Simulation summary

* Co3Au3Sn2 (space group Amm2): WC net spin moment 0.52 Bohr magnetons per atom